Relaxed structures from a DFT study of Bi on Co's site at the basal ⟨a⟩ edge dislocation in Co (P63/mmc)

They can include metastable forms and reference structures, such as a clean host or a free molecule. Learned potentials proposed many of the starting structures, and made any amorphous part.

The defect in the dipole's cell (BiCo743, net moment 1231.2 μB), relaxed in RPBE with the first 506 atoms held:
744
Lattice="39.1538 0 0 0.0682 24.4975 2.1788 0 0 8.7151" pbc="T T T"
Co 9.427 5.296 0.511
Co 12.111 5.293 0.528
Co 4.012 5.225 0.642
Co 6.728 5.303 0.561
Co 14.832 5.261 0.603
Co 38.115 0.956 0.746
Co 1.569 1.085 0.725
Co 17.309 1.12 0.718
Co 4.181 1.202 0.7
Co 14.694 1.227 0.691
Co 6.795 1.272 0.68
Co 9.428 1.291 0.673
Co 12.07 1.279 0.676
Co 25.227 4.828 0.71
Co 27.77 4.785 0.712
Co 30.311 4.782 0.713
Co 32.853 4.818 0.712
Co 22.678 4.904 0.705
Co 35.397 4.888 0.71
Co 20.113 5.01 0.694
Co 37.952 4.985 0.704
Co 1.378 5.101 0.686
Co 17.511 5.135 0.667
Co 5.88 9.446 0.857
Co 10.704 9.447 0.927
Co 8.297 9.457 0.914
Co 13.114 9.45 0.887
Co 8.098 3.301 1.234
Co 10.758 3.294 1.22
Co 2.815 3.167 1.345
Co 16.056 3.208 1.316
Co 5.452 3.277 1.287
Co 13.414 3.287 1.257
Co 34.178 2.823 1.438
Co 21.295 2.939 1.408
Co 36.756 2.914 1.421
Co 0.197 3.033 1.391
Co 18.688 3.068 1.37
Co 26.546 6.84 1.409
Co 29.05 6.818 1.407
Co 31.555 6.834 1.409
Co 24.046 6.899 1.417
Co 34.058 6.886 1.416
Co 21.556 6.989 1.432
Co 36.555 6.968 1.428
Co 39.034 7.077 1.449
Co 33.972 10.98 1.388
Co 21.711 11.099 1.433
Co 36.426 11.074 1.426
Co 19.091 7.109 1.463
Co 2.326 7.209 1.496
Co 16.668 7.256 1.538
Co 19.27 11.233 1.478
Co 38.873 11.199 1.466
Co 2.159 11.333 1.507
Co 16.831 11.371 1.524
Co 38.774 15.333 1.453
Co 2.073 15.455 1.482
Co 4.541 15.55 1.504
Co 16.923 15.485 1.489
Co 7.018 15.61 1.521
Co 9.498 15.634 1.53
Co 11.977 15.621 1.527
Co 14.454 15.571 1.511
Co 4.726 7.351 1.606
Co 4.603 11.448 1.552
Co 7.053 11.51 1.598
Co 9.497 11.519 1.625
Co 11.937 11.513 1.614
Co 14.385 11.471 1.573
Co 7.105 7.394 1.748
Co 14.284 7.38 1.679
Co 9.499 7.357 1.81
Co 11.901 7.366 1.789
Co 8.084 5.301 2.708
Co 10.768 5.293 2.689
Co 13.466 5.29 2.739
Co 2.685 5.163 2.847
Co 16.184 5.202 2.819
Co 5.364 5.279 2.782
Co 24.104 8.946 2.848
Co 26.58 8.887 2.831
Co 29.059 8.865 2.824
Co 31.539 8.88 2.83
Co 34.017 8.931 2.846
Co 36.408 13.135 2.837
Co 36.815 0.895 2.934
Co 0.264 1.021 2.915
Co 2.875 1.147 2.892
Co 18.617 1.054 2.909
Co 5.487 1.244 2.867
Co 16.001 1.18 2.883
Co 8.109 1.286 2.854
Co 10.75 1.288 2.852
Co 13.384 1.26 2.861
Co 26.499 4.802 2.89
Co 29.041 4.779 2.891
Co 31.582 4.795 2.891
Co 34.124 4.849 2.89
Co 23.953 4.862 2.887
Co 36.673 4.933 2.886
Co 0.084 5.042 2.875
Co 21.398 4.954 2.88
Co 18.818 5.07 2.862
Co 21.639 9.041 2.872
Co 36.488 9.019 2.867
Co 38.945 9.135 2.894
Co 19.189 9.169 2.905
Co 2.234 9.27 2.934
Co 19.297 13.301 2.887
Co 38.848 13.268 2.879
Co 2.138 13.397 2.919
Co 16.854 13.429 2.932
Co 38.682 17.392 2.898
Co 2 17.507 2.923
Co 17 17.535 2.927
Co 4.494 17.596 2.936
Co 14.507 17.618 2.94
Co 6.996 17.656 2.944
Co 9.501 17.681 2.947
Co 12.005 17.668 2.946
Co 1.774 21.559 2.94
Co 17.234 21.588 2.938
Co 4.356 21.657 2.92
Co 6.929 21.723 2.91
Co 12.077 21.736 2.91
Co 14.652 21.68 2.919
Co 9.502 21.751 2.907
Co 16.754 9.315 2.956
Co 4.665 9.403 2.997
Co 14.325 9.43 3.032
Co 4.591 13.5 2.958
Co 14.402 13.522 2.971
Co 7.047 13.562 2.987
Co 9.499 13.581 2.998
Co 11.949 13.57 2.994
Co 38.328 21.434 2.974
Co 9.501 9.449 3.107
Co 7.091 9.462 3.068
Co 11.908 9.45 3.091
Co 6.774 3.299 3.437
Co 9.428 3.297 3.399
Co 12.088 3.293 3.412
Co 1.503 3.099 3.549
Co 17.375 3.14 3.523
Co 4.133 3.23 3.496
Co 14.736 3.26 3.465
Co 35.466 2.864 3.609
Co 19.995 3.001 3.57
Co 38.051 2.971 3.586
Co 27.798 6.824 3.586
Co 30.302 6.821 3.586
Co 22.799 6.94 3.602
Co 25.295 6.865 3.591
Co 32.807 6.855 3.591
Co 35.308 6.923 3.6
Co 20.319 7.046 3.622
Co 37.798 7.02 3.615
Co 1.109 7.141 3.646
Co 35.2 11.022 3.585
Co 37.65 11.134 3.625
Co 20.49 11.164 3.634
Co 37.553 15.265 3.612
Co 0.845 15.397 3.647
Co 3.142 19.59 3.646
Co 15.861 19.616 3.647
Co 5.689 19.667 3.643
Co 8.231 19.712 3.642
Co 10.772 19.718 3.642
Co 13.314 19.685 3.644
Co 36.955 23.383 3.635
Co 0.411 23.512 3.613
Co 18.601 23.545 3.607
Co 3.012 23.633 3.595
Co 5.606 23.722 3.579
Co 13.402 23.739 3.573
Co 15.998 23.662 3.589
Co 8.2 23.768 3.565
Co 10.802 23.773 3.561
Co 17.873 7.18 3.671
Co 3.531 7.281 3.721
Co 0.939 11.266 3.665
Co 18.051 11.304 3.68
Co 3.38 11.396 3.708
Co 15.61 11.429 3.727
Co 18.152 15.428 3.654
Co 3.305 15.506 3.672
Co 15.69 15.533 3.68
Co 5.779 15.585 3.692
Co 8.258 15.627 3.706
Co 10.738 15.632 3.709
Co 13.216 15.601 3.699
Co 0.583 19.487 3.654
Co 15.473 7.331 3.782
Co 5.828 11.487 3.755
Co 8.277 11.519 3.794
Co 10.717 11.517 3.803
Co 13.16 11.499 3.775
Co 5.916 7.396 3.861
Co 13.095 7.382 3.925
Co 8.299 7.373 3.97
Co 10.701 7.354 3.988
Co 6.728 5.302 4.919
Co 9.427 5.296 4.868
Co 12.111 5.294 4.886
Co 14.694 1.227 5.049
Co 6.795 1.272 5.037
Co 9.428 1.291 5.031
Co 12.07 1.279 5.034
Co 1.378 5.101 5.043
Co 17.511 5.135 5.024
Co 4.011 5.226 4.999
Co 14.831 5.261 4.96
Co 25.342 8.911 5.017
Co 27.82 8.871 5.004
Co 30.299 8.868 5.004
Co 32.779 8.901 5.016
Co 22.87 8.989 5.038
Co 35.254 8.971 5.035
Co 37.628 13.2 5.037
Co 38.115 0.956 5.104
Co 1.569 1.085 5.083
Co 17.309 1.12 5.075
Co 4.181 1.202 5.058
Co 25.227 4.828 5.067
Co 27.77 4.785 5.07
Co 30.311 4.782 5.07
Co 32.853 4.818 5.07
Co 22.678 4.904 5.063
Co 35.397 4.888 5.068
Co 20.113 5.01 5.052
Co 37.952 4.985 5.061
Co 20.412 9.102 5.065
Co 37.719 9.074 5.058
Co 1.014 9.201 5.09
Co 17.97 9.241 5.106
Co 3.45 9.34 5.14
Co 0.915 13.334 5.078
Co 18.077 13.368 5.088
Co 3.363 13.453 5.117
Co 15.628 13.481 5.131
Co 0.76 17.452 5.092
Co 3.245 17.555 5.109
Co 5.744 17.63 5.119
Co 13.257 17.647 5.123
Co 15.755 17.58 5.113
Co 8.248 17.673 5.125
Co 10.753 17.679 5.126
Co 0.477 21.499 5.134
Co 3.067 21.612 5.108
Co 15.941 21.639 5.106
Co 5.642 21.695 5.093
Co 8.215 21.742 5.087
Co 10.789 21.749 5.087
Co 13.364 21.713 5.092
Co 5.88 9.446 5.214
Co 15.539 9.382 5.171
Co 13.114 9.45 5.245
Co 5.819 13.536 5.153
Co 8.274 13.576 5.174
Co 10.724 13.579 5.176
Co 13.175 13.552 5.164
Co 10.704 9.447 5.285
Co 8.297 9.457 5.272
Co 5.452 3.278 5.645
Co 8.099 3.301 5.591
Co 10.759 3.294 5.577
Co 13.414 3.287 5.615
Co 0.197 3.033 5.748
Co 18.688 3.068 5.727
Co 2.815 3.167 5.703
Co 16.056 3.208 5.674
Co 33.972 10.98 5.746
Co 6.902 23.75 5.75
Co 9.5 23.775 5.739
Co 12.103 23.761 5.744
Co 34.178 2.823 5.795
Co 21.295 2.939 5.766
Co 36.756 2.914 5.778
Co 26.546 6.84 5.767
Co 29.05 6.818 5.765
Co 31.555 6.834 5.767
Co 24.046 6.899 5.774
Co 34.058 6.886 5.774
Co 21.556 6.989 5.789
Co 36.555 6.968 5.786
Co 19.091 7.109 5.82
Co 39.034 7.077 5.806
Co 21.711 11.099 5.791
Co 36.426 11.074 5.784
Co 19.27 11.233 5.835
Co 38.873 11.199 5.823
Co 38.774 15.333 5.81
Co 2.073 15.455 5.839
Co 16.923 15.485 5.847
Co 38.447 19.429 5.842
Co 1.865 19.542 5.828
Co 4.416 19.633 5.823
Co 17.138 19.57 5.829
Co 6.96 19.694 5.821
Co 9.501 19.72 5.82
Co 12.043 19.706 5.822
Co 14.587 19.655 5.824
Co 38.261 23.447 5.803
Co 1.712 23.575 5.783
Co 17.298 23.608 5.777
Co 4.309 23.683 5.766
Co 14.7 23.706 5.76
Co 2.326 7.209 5.854
Co 16.668 7.256 5.895
Co 2.159 11.333 5.865
Co 4.603 11.448 5.91
Co 16.831 11.371 5.882
Co 14.385 11.471 5.93
Co 4.541 15.55 5.861
Co 7.018 15.61 5.879
Co 9.498 15.634 5.888
Co 11.977 15.621 5.884
Co 14.454 15.571 5.869
Co 4.726 7.352 5.964
Co 14.284 7.38 6.036
Co 7.053 11.51 5.956
Co 9.497 11.519 5.982
Co 11.937 11.513 5.972
Co 7.105 7.393 6.106
Co 11.901 7.366 6.147
Co 9.498 7.357 6.167
Co 10.768 5.293 7.047
Co 5.364 5.28 7.14
Co 8.084 5.301 7.065
Co 13.467 5.29 7.097
Co 2.875 1.147 7.249
Co 5.487 1.244 7.225
Co 16.001 1.18 7.24
Co 8.109 1.286 7.211
Co 10.75 1.288 7.21
Co 13.385 1.26 7.218
Co 26.499 4.802 7.247
Co 29.041 4.779 7.249
Co 31.582 4.795 7.249
Co 34.124 4.849 7.248
Co 23.953 4.862 7.244
Co 36.673 4.933 7.244
Co 0.084 5.042 7.233
Co 21.398 4.954 7.237
Co 18.818 5.07 7.22
Co 2.685 5.163 7.205
Co 16.184 5.202 7.176
Co 24.104 8.946 7.205
Co 26.58 8.887 7.188
Co 29.059 8.865 7.181
Co 31.539 8.88 7.188
Co 34.017 8.931 7.204
Co 21.639 9.041 7.229
Co 36.488 9.019 7.225
Co 36.408 13.135 7.194
Co 19.297 13.3 7.245
Co 38.848 13.268 7.237
Co 36.815 0.895 7.292
Co 0.264 1.021 7.273
Co 18.617 1.054 7.266
Co 38.945 9.135 7.252
Co 19.189 9.169 7.262
Co 2.234 9.27 7.291
Co 16.754 9.314 7.314
Co 2.138 13.397 7.276
Co 16.854 13.429 7.289
Co 4.591 13.5 7.315
Co 14.402 13.522 7.328
Co 7.047 13.562 7.345
Co 38.682 17.392 7.256
Co 2 17.507 7.28
Co 17.001 17.535 7.285
Co 4.494 17.596 7.293
Co 14.507 17.618 7.297
Co 6.996 17.656 7.302
Co 9.501 17.681 7.305
Co 12.005 17.668 7.304
Co 38.328 21.434 7.332
Co 1.774 21.558 7.298
Co 17.234 21.588 7.296
Co 4.356 21.658 7.278
Co 6.929 21.723 7.268
Co 12.077 21.736 7.267
Co 14.652 21.68 7.276
Co 9.502 21.751 7.265
Co 4.665 9.403 7.354
Co 14.325 9.43 7.389
Co 7.091 9.461 7.426
Co 11.908 9.45 7.449
Co 9.499 13.581 7.356
Co 11.949 13.57 7.351
Co 9.501 9.449 7.464
Co 6.773 3.299 7.794
Co 9.428 3.296 7.756
Co 12.088 3.293 7.769
Co 14.736 3.26 7.823
Co 19.995 3.001 7.927
Co 38.051 2.971 7.944
Co 1.503 3.099 7.906
Co 17.375 3.14 7.881
Co 4.133 3.23 7.853
Co 27.798 6.824 7.944
Co 30.302 6.821 7.944
Co 25.295 6.865 7.948
Co 32.807 6.855 7.948
Co 35.2 11.022 7.943
Co 5.605 23.722 7.937
Co 13.402 23.739 7.93
Co 15.998 23.662 7.947
Co 8.2 23.768 7.922
Co 10.802 23.773 7.919
Co 35.466 2.864 7.967
Co 22.799 6.94 7.959
Co 35.308 6.923 7.958
Co 20.319 7.046 7.98
Co 37.798 7.02 7.973
Co 1.109 7.141 8.003
Co 17.873 7.18 8.028
Co 37.65 11.134 7.982
Co 20.49 11.164 7.992
Co 0.939 11.266 8.022
Co 18.051 11.304 8.037
Co 37.553 15.265 7.969
Co 0.845 15.397 8.005
Co 18.152 15.428 8.011
Co 3.305 15.506 8.03
Co 15.69 15.532 8.037
Co 5.779 15.585 8.049
Co 0.583 19.487 8.012
Co 3.142 19.59 8.003
Co 15.861 19.616 8.005
Co 5.689 19.667 8
Co 8.231 19.712 7.999
Co 10.772 19.718 8
Co 13.314 19.685 8.001
Co 36.955 23.383 7.993
Co 0.411 23.512 7.971
Co 18.601 23.545 7.965
Co 3.012 23.633 7.953
Co 3.531 7.281 8.078
Co 15.473 7.33 8.139
Co 3.38 11.396 8.066
Co 15.61 11.429 8.085
Co 5.828 11.487 8.112
Co 13.16 11.5 8.132
Co 8.258 15.627 8.063
Co 10.738 15.632 8.067
Co 13.216 15.601 8.056
Co 5.916 7.397 8.218
Co 8.276 11.519 8.152
Co 10.717 11.517 8.16
Co 8.298 7.372 8.327
Co 10.701 7.354 8.346
Co 13.095 7.382 8.282
Co 25.342 8.911 9.374
Co 27.82 8.871 9.362
Co 30.299 8.868 9.361
Co 32.779 8.901 9.373
Co 22.87 8.989 9.395
Co 35.254 8.971 9.392
Co 20.412 9.102 9.423
Co 37.719 9.074 9.416
Co 1.014 9.201 9.448
Co 37.628 13.2 9.395
Co 0.915 13.334 9.435
Co 18.077 13.368 9.446
Co 0.76 17.452 9.449
Co 5.642 21.695 9.45
Co 8.215 21.742 9.444
Co 10.789 21.749 9.444
Co 13.364 21.713 9.449
Co 17.97 9.241 9.464
Co 3.45 9.34 9.498
Co 15.539 9.382 9.529
Co 3.363 13.453 9.475
Co 5.819 13.536 9.511
Co 15.628 13.481 9.489
Co 8.274 13.576 9.531
Co 10.724 13.579 9.534
Co 13.175 13.551 9.521
Co 3.245 17.555 9.466
Co 5.744 17.63 9.477
Co 13.257 17.647 9.48
Co 15.755 17.58 9.471
Co 8.248 17.673 9.482
Co 10.753 17.679 9.484
Co 0.477 21.499 9.492
Co 3.066 21.612 9.465
Co 15.941 21.639 9.463
Co 1.712 23.575 10.14
Co 17.298 23.608 10.134
Co 4.309 23.683 10.124
Co 6.902 23.75 10.108
Co 14.7 23.706 10.117
Co 9.5 23.776 10.097
Co 12.103 23.761 10.102
Co 38.447 19.429 10.2
Co 1.865 19.542 10.185
Co 4.416 19.632 10.18
Co 17.138 19.57 10.187
Co 6.96 19.694 10.178
Co 9.501 19.72 10.178
Co 12.043 19.706 10.179
Co 14.587 19.655 10.181
Co 38.261 23.447 10.16
Co 19.918 0.994 0.738
Co 27.723 0.718 0.781
Co 30.33 0.735 0.787
Co 25.122 0.787 0.77
Co 32.927 0.768 0.774
Co 35.519 0.845 0.762
Co 22.523 0.873 0.753
Co 29.029 2.744 1.444
Co 23.88 2.844 1.427
Co 26.459 2.771 1.439
Co 31.606 2.77 1.442
Co 26.612 10.924 1.37
Co 29.068 10.903 1.362
Co 31.521 10.92 1.369
Co 24.157 10.991 1.399
Co 24.25 15.099 1.369
Co 33.909 15.073 1.359
Co 21.82 15.232 1.426
Co 36.336 15.198 1.414
Co 19.379 15.365 1.461
Co 29.128 17.004 2.611
Co 31.491 17.087 2.628
Co 29.074 12.943 2.747
Co 26.67 16.944 2.672
Co 33.861 17.122 2.745
Co 24.173 13.037 2.803
Co 26.627 12.956 2.77
Co 31.52 12.965 2.758
Co 33.967 13.027 2.798
Co 21.736 13.167 2.847
Co 24.319 17.158 2.774
Co 36.247 17.258 2.85
Co 23.821 0.82 2.937
Co 34.224 0.8 2.945
Co 21.22 0.93 2.924
Co 21.918 17.294 2.86
Co 19.475 17.422 2.903
Co 26.426 0.742 2.959
Co 29.022 0.715 2.969
Co 31.631 0.741 2.957
Co 25.061 21.211 3.043
Co 22.416 21.346 2.982
Co 35.721 21.307 3.006
Co 19.811 21.472 2.951
Co 30.44 21.18 3.103
Co 33.092 21.21 3.053
Co 27.751 21.29 3.2
Co 27.84 10.909 3.543
Co 30.295 10.906 3.544
Co 25.45 15.015 3.515
Co 27.881 14.985 3.473
Co 30.29 15.002 3.461
Co 32.7 15.031 3.507
Co 30.317 2.75 3.62
Co 25.17 2.802 3.61
Co 27.744 2.754 3.621
Co 32.891 2.792 3.618
Co 22.589 2.889 3.596
Co 32.748 10.944 3.557
Co 22.931 11.042 3.596
Co 25.382 10.951 3.563
Co 35.124 15.13 3.57
Co 23.032 15.162 3.58
Co 20.599 15.3 3.624
Co 23.808 23.302 3.637
Co 21.197 23.424 3.62
Co 23.562 19.282 3.695
Co 34.54 19.25 3.722
Co 20.966 19.403 3.662
Co 37.162 19.369 3.677
Co 18.406 19.516 3.652
Co 26.416 23.229 3.659
Co 29.114 23.209 3.666
Co 31.744 23.22 3.665
Co 34.354 23.281 3.653
Co 31.859 19.18 3.808
Co 26.214 19.138 3.881
Co 29.236 19.159 3.941
Co 27.893 17.119 4.752
Co 30.302 17.074 4.774
Co 27.851 12.945 4.938
Co 30.294 12.954 4.929
Co 25.499 17.037 4.888
Co 32.674 17.084 4.859
Co 25.402 12.993 4.968
Co 32.741 12.992 4.957
Co 22.955 13.099 5.004
Co 35.188 13.076 4.997
Co 20.518 13.234 5.047
Co 23.125 17.226 5.006
Co 35.047 17.189 4.987
Co 27.724 0.721 5.139
Co 30.333 0.726 5.141
Co 25.117 0.781 5.123
Co 32.932 0.769 5.127
Co 35.521 0.846 5.118
Co 22.518 0.875 5.106
Co 19.916 0.995 5.094
Co 37.458 17.325 5.059
Co 20.702 17.359 5.065
Co 18.241 17.479 5.096
Co 21.107 21.411 5.141
Co 18.517 21.534 5.12
Co 23.727 21.279 5.18
Co 34.413 21.253 5.205
Co 37.03 21.373 5.166
Co 26.385 21.172 5.289
Co 29.103 21.182 5.329
Co 31.777 21.193 5.253
Co 29.081 15.017 5.626
Co 26.612 10.922 5.727
Co 29.068 10.901 5.718
Co 31.521 10.922 5.728
Co 26.673 15.012 5.657
Co 31.491 15.012 5.662
Co 24.24 15.081 5.734
Co 33.912 15.072 5.719
Co 29.03 2.743 5.8
Co 23.88 2.843 5.783
Co 26.458 2.769 5.795
Co 31.605 2.768 5.798
Co 24.157 10.992 5.758
Co 21.817 15.232 5.783
Co 36.338 15.197 5.773
Co 19.378 15.365 5.82
Co 22.257 19.344 5.849
Co 19.682 19.461 5.833
Co 27.759 23.186 5.835
Co 30.424 23.21 5.837
Co 33.05 23.245 5.837
Co 25.117 23.261 5.819
Co 35.657 23.331 5.823
Co 22.501 23.361 5.804
Co 19.895 23.486 5.792
Co 24.892 19.205 5.895
Co 33.204 19.207 5.934
Co 35.861 19.31 5.873
Co 27.729 19.189 5.997
Co 30.501 19.179 5.995
Co 29.083 17.117 6.911
Co 26.713 17.095 6.969
Co 31.471 17.087 6.981
Co 29.081 12.947 7.102
Co 26.621 12.96 7.125
Co 31.518 12.971 7.12
Co 24.327 17.148 7.128
Co 33.847 17.128 7.105
Co 24.176 13.043 7.166
Co 33.966 13.028 7.156
Co 21.737 13.166 7.205
Co 21.923 17.295 7.22
Co 36.243 17.258 7.208
Co 26.419 0.741 7.309
Co 29.027 0.713 7.32
Co 23.815 0.831 7.293
Co 31.637 0.752 7.313
Co 34.225 0.805 7.303
Co 21.219 0.933 7.281
Co 19.477 17.422 7.261
Co 22.403 21.353 7.335
Co 19.809 21.473 7.307
Co 30.488 21.209 7.442
Co 33.109 21.222 7.405
Co 25.008 21.25 7.374
Co 35.724 21.309 7.363
Co 27.739 21.172 7.493
Co 27.878 14.975 7.789
Co 30.28 15.028 7.82
Co 27.84 10.906 7.897
Co 30.294 10.905 7.899
Co 32.747 10.946 7.915
Co 25.384 10.951 7.919
Co 25.464 15.046 7.869
Co 32.696 15.035 7.864
Co 35.122 15.132 7.926
Co 23.034 15.161 7.939
Co 27.744 2.748 7.978
Co 25.17 2.801 7.969
Co 30.317 2.75 7.979
Co 32.893 2.795 7.978
Co 22.587 2.891 7.956
Co 22.932 11.043 7.954
Co 20.601 15.299 7.981
Co 26.134 19.197 8.008
Co 23.542 19.284 8.039
Co 20.962 19.403 8.019
Co 37.163 19.369 8.033
Co 18.404 19.516 8.009
Co 26.427 23.229 7.992
Co 29.099 23.201 8.002
Co 31.748 23.232 8.022
Co 23.801 23.315 7.995
Co 34.356 23.286 8.011
Co 21.195 23.426 7.978
Co 29.266 19.21 8.08
Co 31.877 19.191 8.133
Co 34.542 19.254 8.079
Co 27.903 16.921 9.089
Co 30.281 17.134 9.125
Co 25.52 17.09 9.233
Co 32.659 17.087 9.216
Co 27.853 12.94 9.286
Co 30.301 12.949 9.28
Co 25.394 12.992 9.319
Co 32.742 12.995 9.315
Co 35.04 17.192 9.341
Co 22.954 13.103 9.363
Co 35.188 13.077 9.354
Co 20.518 13.233 9.404
Co 23.128 17.223 9.36
Co 37.457 17.324 9.415
Co 20.705 17.36 9.422
Co 18.241 17.479 9.452
Co 23.702 21.3 9.535
Co 21.103 21.412 9.5
Co 37.03 21.372 9.524
Co 18.516 21.534 9.478
Co 31.804 21.213 9.601
Co 26.276 21.306 9.551
Co 29.207 21.295 9.606
Co 34.415 21.254 9.565
Co 26.669 14.972 10.011
Co 29.086 14.979 9.988
Co 31.485 15.023 10.013
Co 24.781 19.218 10.239
Co 22.254 19.345 10.21
Co 35.863 19.309 10.231
Co 19.679 19.461 10.192
Co 27.757 23.19 10.189
Co 30.451 23.228 10.209
Co 25.092 23.279 10.191
Co 33.059 23.256 10.2
Co 35.659 23.332 10.181
Co 22.492 23.37 10.166
Co 19.894 23.488 10.15
Bi 27.708 19.196 10.319
Co 33.2 19.206 10.295
Co 30.651 19.19 10.35
